Calculated properties

Crystal & Case & Functional & Vacuum-aligned lowest empty level of the slab after reaction and purge of any gaseous product [eV] \\
\hline
α-cristobalite SiO$_2$(101) slab with 4.9 single Si–OH groups per square nanometer of surface & reaction O-Zr(C5H5)(NMe2)2* + NH3 → O-Zr(NH2)(NMe2)2* + CpH (co-reactant's ligand exchange; following O-H* + ZrCp(NMe2)3 → O-Zr(C5H5)(NMe2)2* + HNMe2; the grafted Zr is bonded to one O of the surface), 1.63 nm² supercell & HSE06-D3(BJ)//r²SCAN+rVV10 & -0.99 \\